Calculated properties

GGA-PBEsol predicts that a single lead atom on the (111) face of palladium has a distance to the nearest Pd atom (at its lowest site) of 2.66 Å, a height above the clean surface's outermost atom (at its lowest site) of 2.13 Å, a Bader charge (at its lowest site) of 0.62 e, a magnitude of its Hirshfeld spin moment (at its lowest site) of 0.00 μB and an energy in the hcp hollow less that in the fcc hollow of -0.025 eV.